Calculated properties

| compound | space group | case | theory | E_strain [meV/atom] | tension-positive uniaxial stress [GPa] |
|---|---|---|---|---|---|
| orthorhombic ZnCd3Te2Se2 | Cmm2 | +0.75% uniaxial strain along [010] | Stillinger-Weber (force field) | 0.341 | 0.493 |
| O3-ScNaO2 | - | +2.4% uniaxial strain along [0001], other dimensions held | PET-MAD-S 1.6+D3(BJ) (machine-learned potential) | 3.719 | 4.203 |